orthorhombic TaSi [Cmmm], same cell size and shape as ZrSi / DFT-LDA / average nearest-neighbor distance 2.719 angstrom / average of the 12 shortest interatomic distances from the Ta site 2.908 angstrom
monoclinic MoAg [P2$_{1}$/m] / GGA-PBEsol / shortest distance between molybdenum and a neighbouring atom 2.565 angstrom